Relaxed structures from a DFT study of the C vacancy at the 90° Shockley partial in C (Fd-3m)

They can include metastable forms and reference structures, such as a clean host or a free molecule. Learned potentials proposed many of the starting structures, and made any amorphous part.

The defect in the dipole's cell (C575), relaxed in r2SCAN:
575
Lattice="12.3639 -12.4029 0.0097 13.8274 12.4029 -0.0127 0 0 10.0687" pbc="T T T"
C 12.92 -10.569 0.014
C 14.333 -10.037 0.016
C 9.908 -8.523 0.012
C 14.275 -8.493 0.012
C 11.36 -7.992 0.011
C 15.699 -7.961 0.009
C 6.921 -6.463 0.01
C 11.338 -6.44 0.009
C 15.687 -6.435 0.008
C 12.798 -5.925 0.009
C 17.128 -5.929 0.003
C 12.819 -4.379 0.009
C 17.147 -4.41 0.008
C 14.286 -3.872 0.007
C 18.593 -3.925 0.019
C 9.897 -3.842 0.005
C 18.631 -2.396 0.027
C 9.961 -2.287 0.008
C 14.356 -2.329 0.006
C 2.358 -1.815 0.013
C 11.479 -1.789 0.008
C 2.192 -0.247 0.031
C 11.632 -0.243 0.018
C 0.703 0.264 0.013
C 4.979 0.317 0.046
C 13.119 0.26 0.005
C 13.257 1.806 0.008
C 22.367 1.762 0.005
C 4.832 1.892 0.007
C 8.999 1.93 0.019
C 19.259 2.228 0.033
C 14.748 2.311 0.003
C 23.805 2.33 0.003
C 10.433 2.378 0.009
C 19.269 3.813 0.015
C 10.488 3.903 0.008
C 14.82 3.856 0.004
C 20.756 4.35 0.005
C 11.935 4.396 0.007
C 16.305 4.362 0.002
C 7.638 5.947 0
C 11.957 5.927 0.006
C 16.322 5.92 -0.001
C 9.081 6.437 0.014
C 13.401 6.44 -0.001
C 17.791 6.442 0.001
C 9.076 7.946 0.025
C 13.383 7.981 -0.006
C 17.767 8.008 -0.005
C 10.502 8.462 -0.003
C 14.82 8.504 -0.006
C 14.754 10.052 -0.006
C 20.074 -1.934 0.115
C 8.777 0.448 0.175
C 20.403 -0.455 0.409
C 7.274 0.458 0.843
C 21.894 -0.446 1.087
C 6.947 1.945 1.14
C 7.662 -3.813 1.233
C 7.674 -2.232 1.203
C 9.265 -1.739 1.25
C 18.1 -0.32 1.232
C 15.299 0.24 1.24
C 24.735 0.247 1.245
C 5.481 4.459 1.232
C 12.588 10.035 1.248
C 10.746 -10.586 1.268
C 12.172 -10.051 1.271
C 12.105 -8.505 1.27
C 16.424 -8.47 1.262
C 9.146 -8.026 1.269
C 13.542 -7.981 1.27
C 9.128 -6.45 1.265
C 13.524 -6.439 1.268
C 17.841 -6.439 1.256
C 19.284 -5.955 1.267
C 6.182 -5.939 1.268
C 10.602 -5.926 1.268
C 14.97 -5.925 1.266
C 19.291 -4.456 1.277
C 10.618 -4.365 1.267
C 14.992 -4.39 1.266
C 6.17 -4.347 1.258
C 20.721 -3.967 1.314
C 12.103 -3.86 1.268
C 16.444 -3.893 1.265
C 20.718 -2.471 1.35
C 16.506 -2.356 1.262
C 3.128 -2.321 1.272
C 12.173 -2.313 1.269
C 17.956 -1.881 1.269
C 22.115 -1.943 1.259
C 4.588 -1.761 1.282
C 13.664 -1.807 1.264
C 13.801 -0.263 1.257
C 4.434 -0.199 1.342
C 9.518 -0.189 1.313
C 2.889 0.292 1.303
C 10.976 0.284 1.285
C 19.904 1.697 1.334
C 11.104 1.833 1.272
C 15.452 1.782 1.254
C 2.71 1.855 1.268
C 21.534 2.219 1.269
C 12.569 2.331 1.268
C 16.981 2.274 1.255
C 4.099 2.403 1.259
C 8.328 2.476 1.25
C 17.036 3.833 1.258
C 21.492 3.818 1.261
C 12.64 3.873 1.267
C 8.348 3.961 1.26
C 18.532 4.337 1.272
C 9.787 4.427 1.266
C 14.107 4.379 1.262
C 9.803 5.938 1.272
C 14.131 5.925 1.253
C 18.539 5.923 1.26
C 11.241 6.442 1.269
C 15.591 6.441 1.255
C 11.225 7.967 1.262
C 15.566 7.994 1.254
C 12.649 8.492 1.255
C 17.02 8.527 1.255
C 14 10.567 1.251
C 13.85 12.138 1.252
C 19.552 0.157 1.468
C 7.371 -0.158 2.317
C 22.487 0.2 2.44
C 6.205 2.47 2.436
C 12.923 -10.567 2.53
C 14.334 -10.035 2.533
C 9.904 -8.528 2.526
C 14.275 -8.494 2.528
C 11.358 -7.995 2.527
C 15.699 -7.968 2.525
C 6.919 -6.465 2.527
C 11.338 -6.442 2.526
C 15.686 -6.442 2.524
C 8.391 -5.924 2.52
C 12.798 -5.926 2.526
C 17.123 -5.938 2.519
C 12.819 -4.38 2.525
C 17.137 -4.428 2.523
C 8.395 -4.339 2.511
C 18.576 -3.962 2.528
C 14.285 -3.873 2.524
C 5.432 -3.819 2.522
C 9.891 -3.836 2.526
C 18.596 -2.477 2.537
C 22.823 -2.403 2.525
C 9.944 -2.277 2.531
C 14.355 -2.331 2.521
C 5.389 -2.22 2.514
C 2.35 -1.817 2.526
C 11.473 -1.785 2.532
C 15.82 -1.834 2.517
C 7.021 -1.698 2.451
C 15.948 -0.285 2.503
C 24.031 -0.289 2.477
C 2.187 -0.246 2.536
C 11.625 -0.241 2.547
C 17.406 0.187 2.474
C 0.708 0.265 2.519
C 13.123 0.263 2.532
C 17.66 1.737 2.536
C 13.261 1.809 2.526
C 22.335 1.761 2.501
C 4.807 1.942 2.526
C 8.968 1.88 2.519
C 14.753 2.31 2.518
C 23.795 2.321 2.509
C 10.419 2.356 2.527
C 10.481 3.894 2.526
C 14.827 3.853 2.515
C 6.202 3.966 2.473
C 20.755 4.347 2.525
C 11.935 4.394 2.527
C 16.311 4.362 2.516
C 7.633 4.455 2.511
C 11.962 5.925 2.532
C 16.34 5.924 2.506
C 7.638 5.954 2.522
C 9.082 6.439 2.533
C 13.407 6.442 2.533
C 17.804 6.449 2.514
C 9.078 7.944 2.545
C 13.383 7.983 2.516
C 17.779 8.026 2.512
C 10.499 8.469 2.525
C 14.818 8.503 2.512
C 14.751 10.051 2.509
C 11.845 10.554 2.501
C 19.976 -1.946 2.646
C 8.824 0.319 2.554
C 19.251 2.231 2.581
C 19.264 3.812 2.55
C 5.028 0.445 2.697
C 19.65 -0.459 2.943
C 6.52 0.453 3.377
C 18.147 -0.449 3.612
C 21.943 -0.317 3.738
C 6.849 1.933 3.671
C 14.207 5.89 3.679
C 10.737 -10.588 3.781
C 12.168 -10.053 3.786
C 12.103 -8.506 3.786
C 16.422 -8.464 3.788
C 9.157 -8.01 3.786
C 13.541 -7.983 3.787
C 9.135 -6.443 3.781
C 13.522 -6.441 3.785
C 17.843 -6.438 3.775
C 6.178 -5.941 3.785
C 10.605 -5.922 3.783
C 14.968 -5.928 3.783
C 19.284 -5.949 3.789
C 6.168 -4.351 3.778
C 10.621 -4.365 3.783
C 14.989 -4.397 3.783
C 19.291 -4.446 3.797
C 20.725 -3.957 3.819
C 12.105 -3.859 3.783
C 16.436 -3.904 3.781
C 7.657 -3.815 3.769
C 16.491 -2.379 3.78
C 3.117 -2.331 3.779
C 12.177 -2.314 3.785
C 7.666 -2.23 3.751
C 17.924 -1.931 3.768
C 22.089 -1.892 3.778
C 4.555 -1.763 3.777
C 13.667 -1.807 3.781
C 9.226 -1.74 3.809
C 13.805 -0.261 3.784
C 4.285 -0.193 3.84
C 15.292 0.242 3.77
C 24.729 0.248 3.75
C 2.839 0.286 3.805
C 10.928 0.291 3.819
C 11.097 1.835 3.791
C 15.446 1.787 3.78
C 2.705 1.859 3.786
C 12.57 2.335 3.785
C 16.964 2.285 3.777
C 21.582 2.292 3.791
C 4.099 2.419 3.786
C 8.292 2.395 3.76
C 17.029 3.839 3.779
C 21.523 3.848 3.781
C 8.33 3.924 3.769
C 12.642 3.884 3.785
C 18.525 4.347 3.791
C 9.778 4.41 3.783
C 14.109 4.391 3.787
C 5.484 4.455 3.753
C 9.79 5.929 3.787
C 18.533 5.925 3.78
C 11.251 6.441 3.793
C 15.59 6.436 3.77
C 11.222 7.964 3.778
C 15.561 7.988 3.768
C 12.645 8.5 3.769
C 17.013 8.521 3.77
C 12.583 10.052 3.757
C 14.001 10.57 3.765
C 13.855 12.14 3.757
C 20.715 -2.451 3.852
C 9.372 -0.193 3.858
C 20.128 1.723 3.857
C 20.495 0.177 3.988
C 6.427 -0.178 4.831
C 12.92 -10.568 5.049
C 9.908 -8.523 5.046
C 14.275 -8.493 5.046
C 11.36 -7.992 5.046
C 15.699 -7.961 5.044
C 6.919 -6.463 5.045
C 11.338 -6.44 5.044
C 15.687 -6.435 5.042
C 8.393 -5.927 5.038
C 12.798 -5.925 5.044
C 17.129 -5.929 5.037
C 12.819 -4.379 5.043
C 17.147 -4.409 5.042
C 8.4 -4.349 5.027
C 14.286 -3.872 5.041
C 5.399 -3.849 5.037
C 9.897 -3.842 5.04
C 22.822 -2.418 5.033
C 5.34 -2.293 5.027
C 9.961 -2.287 5.043
C 14.356 -2.329 5.04
C 2.357 -1.816 5.047
C 11.479 -1.789 5.042
C 15.829 -1.834 5.032
C 6.795 -1.725 4.962
C 15.997 -0.291 5.003
C 24.082 -0.284 5.011
C 17.552 0.192 4.962
C 22.636 0.193 4.978
C 0.702 0.265 5.048
C 13.119 0.262 5.039
C 17.699 1.738 5.011
C 13.258 1.808 5.042
C 22.367 1.762 5.04
C 4.832 1.892 5.041
C 14.748 2.314 5.037
C 23.805 2.33 5.038
C 6.207 2.45 4.968
C 10.433 2.377 5.044
C 19.267 3.813 5.049
C 10.484 3.901 5.044
C 14.822 3.859 5.039
C 6.197 3.956 5.002
C 7.631 4.445 5.025
C 11.946 4.412 5.047
C 16.304 4.362 5.037
C 20.755 4.35 5.039
C 7.636 5.948 5.034
C 16.318 5.916 5.032
C 9.077 6.438 5.049
C 17.787 6.44 5.036
C 17.764 8.007 5.03
C 13.358 8.102 5.01
C 10.499 8.465 5.032
C 14.806 8.486 5.023
C 14.752 10.057 5.027
C 11.85 10.548 5.02
C 14.333 -10.037 5.051
C 18.593 -3.925 5.053
C 18.631 -2.396 5.061
C 20.073 -1.934 5.149
C 2.192 -0.247 5.065
C 11.632 -0.243 5.052
C 4.978 0.316 5.08
C 8.998 1.93 5.054
C 19.258 2.228 5.068
C 11.852 5.908 5.062
C 9.074 7.948 5.059
C 8.777 0.447 5.209
C 20.402 -0.454 5.443
C 7.273 0.457 5.877
C 21.894 -0.445 6.121
C 7.673 -2.233 6.237
C 6.946 1.944 6.174
C 10.745 -10.586 6.303
C 12.172 -10.051 6.306
C 12.105 -8.505 6.304
C 16.423 -8.47 6.296
C 9.146 -8.026 6.304
C 13.542 -7.982 6.304
C 9.128 -6.45 6.299
C 13.524 -6.439 6.302
C 17.84 -6.439 6.29
C 19.283 -5.955 6.302
C 6.179 -5.939 6.303
C 10.602 -5.926 6.302
C 14.97 -5.925 6.301
C 19.29 -4.456 6.312
C 10.618 -4.365 6.301
C 14.992 -4.39 6.3
C 6.168 -4.348 6.293
C 20.72 -3.967 6.348
C 12.103 -3.86 6.302
C 16.444 -3.893 6.299
C 7.661 -3.814 6.268
C 16.506 -2.356 6.296
C 3.124 -2.325 6.306
C 12.173 -2.313 6.303
C 17.956 -1.881 6.303
C 22.114 -1.942 6.294
C 4.586 -1.764 6.316
C 13.664 -1.807 6.298
C 9.264 -1.739 6.284
C 13.801 -0.263 6.291
C 18.1 -0.32 6.267
C 9.517 -0.189 6.347
C 15.299 0.24 6.274
C 24.735 0.247 6.28
C 2.888 0.292 6.337
C 10.976 0.283 6.319
C 11.104 1.832 6.306
C 15.452 1.782 6.289
C 2.71 1.855 6.302
C 21.534 2.219 6.304
C 12.569 2.331 6.302
C 16.981 2.275 6.29
C 4.099 2.403 6.294
C 8.327 2.475 6.285
C 17.034 3.833 6.294
C 21.492 3.818 6.295
C 12.639 3.873 6.302
C 8.345 3.96 6.295
C 18.53 4.337 6.307
C 9.784 4.427 6.301
C 14.107 4.374 6.299
C 5.481 4.459 6.266
C 9.787 5.938 6.312
C 18.534 5.922 6.297
C 11.234 6.443 6.3
C 15.571 6.431 6.282
C 11.219 7.968 6.294
C 15.552 7.984 6.285
C 12.645 8.484 6.277
C 17.012 8.521 6.287
C 12.583 10.042 6.285
C 13.998 10.566 6.285
C 13.849 12.138 6.287
C 20.717 -2.471 6.385
C 4.433 -0.201 6.376
C 19.903 1.697 6.368
C 14.177 5.858 6.386
C 19.552 0.157 6.503
C 7.371 -0.159 7.352
C 8.395 -4.339 7.545
C 5.388 -2.221 7.548
C 7.02 -1.698 7.485
C 15.948 -0.285 7.537
C 24.032 -0.292 7.515
C 17.406 0.187 7.508
C 22.488 0.199 7.476
C 22.335 1.761 7.536
C 23.795 2.321 7.544
C 6.205 2.47 7.47
C 6.201 3.966 7.508
C 7.631 4.455 7.546
C 13.397 6.43 7.535
C 13.382 7.973 7.536
C 17.775 8.023 7.546
C 14.814 8.498 7.541
C 14.749 10.047 7.542
C 11.846 10.549 7.54
C 12.923 -10.568 7.564
C 14.334 -10.035 7.568
C 9.904 -8.528 7.561
C 14.275 -8.494 7.563
C 11.358 -7.995 7.561
C 15.699 -7.968 7.559
C 6.918 -6.465 7.561
C 11.338 -6.442 7.56
C 15.686 -6.442 7.558
C 8.391 -5.924 7.555
C 12.798 -5.926 7.56
C 17.123 -5.938 7.553
C 12.819 -4.38 7.559
C 17.137 -4.428 7.558
C 18.576 -3.962 7.563
C 14.285 -3.873 7.558
C 5.43 -3.82 7.555
C 9.891 -3.836 7.56
C 18.595 -2.477 7.572
C 22.822 -2.404 7.56
C 9.944 -2.277 7.565
C 14.355 -2.331 7.555
C 2.348 -1.819 7.56
C 11.473 -1.785 7.567
C 15.82 -1.834 7.551
C 2.186 -0.248 7.57
C 11.625 -0.243 7.581
C 0.707 0.264 7.554
C 8.824 0.318 7.589
C 13.122 0.261 7.566
C 17.66 1.737 7.571
C 13.26 1.805 7.559
C 4.807 1.941 7.56
C 8.967 1.879 7.553
C 19.251 2.231 7.616
C 14.753 2.304 7.556
C 10.417 2.354 7.561
C 14.826 3.842 7.562
C 19.263 3.812 7.585
C 10.478 3.891 7.559
C 20.755 4.346 7.559
C 11.931 4.389 7.557
C 16.308 4.359 7.554
C 11.952 5.921 7.555
C 16.328 5.919 7.553
C 7.635 5.954 7.558
C 9.076 6.438 7.571
C 17.798 6.447 7.552
C 9.076 7.943 7.581
C 10.498 8.469 7.557
C 19.976 -1.946 7.681
C 5.028 0.444 7.731
C 19.65 -0.459 7.977
C 6.52 0.453 8.411
C 18.147 -0.449 8.646
C 6.849 1.933 8.706
C 10.738 -10.589 8.816
C 12.168 -10.054 8.821
C 12.103 -8.507 8.821
C 16.422 -8.465 8.823
C 9.157 -8.01 8.82
C 13.541 -7.983 8.821
C 9.136 -6.443 8.815
C 13.522 -6.441 8.819
C 17.842 -6.438 8.811
C 6.179 -5.941 8.819
C 10.605 -5.922 8.818
C 14.967 -5.928 8.818
C 19.283 -5.949 8.824
C 6.168 -4.351 8.812
C 10.621 -4.365 8.817
C 14.989 -4.397 8.817
C 19.291 -4.446 8.832
C 12.105 -3.86 8.818
C 16.436 -3.904 8.816
C 7.657 -3.815 8.803
C 16.491 -2.379 8.814
C 3.117 -2.332 8.812
C 12.177 -2.314 8.819
C 7.666 -2.23 8.785
C 17.924 -1.932 8.802
C 22.09 -1.893 8.813
C 4.555 -1.763 8.811
C 13.667 -1.807 8.816
C 9.225 -1.74 8.844
C 13.805 -0.262 8.818
C 21.943 -0.318 8.773
C 15.293 0.24 8.805
C 24.73 0.246 8.785
C 2.839 0.286 8.839
C 11.095 1.832 8.824
C 15.446 1.783 8.816
C 2.706 1.858 8.82
C 12.567 2.327 8.818
C 16.965 2.284 8.813
C 21.582 2.291 8.825
C 4.098 2.418 8.821
C 8.291 2.394 8.794
C 17.03 3.838 8.815
C 21.524 3.847 8.815
C 8.329 3.923 8.804
C 12.637 3.87 8.817
C 18.526 4.347 8.826
C 9.776 4.408 8.816
C 14.105 4.374 8.814
C 5.483 4.455 8.787
C 9.794 5.927 8.821
C 14.127 5.919 8.815
C 18.533 5.925 8.815
C 11.236 6.433 8.814
C 15.586 6.436 8.807
C 11.224 7.959 8.809
C 15.562 7.989 8.802
C 12.648 8.488 8.8
C 17.014 8.521 8.803
C 12.59 10.034 8.799
C 14.002 10.566 8.8
C 13.855 12.137 8.792
C 20.725 -3.957 8.854
C 20.716 -2.452 8.887
C 4.285 -0.193 8.874
C 9.371 -0.194 8.893
C 10.927 0.289 8.853
C 20.128 1.723 8.891
C 20.495 0.176 9.023
C 6.428 -0.178 9.865
C 6.796 -1.724 9.996
C 15.997 -0.293 10.038
C 24.084 -0.287 10.045
C 17.553 0.191 9.997
C 22.637 0.191 10.012
C 17.7 1.737 10.045
C 6.207 2.45 10.003
C 6.197 3.956 10.037
C 8.394 -5.927 10.071
C 8.4 -4.349 10.061
C 5.401 -3.849 10.07
C 22.824 -2.42 10.067
C 5.341 -2.292 10.061
C 15.829 -1.835 10.067
C 7.632 4.444 10.06
C 11.853 10.542 10.055
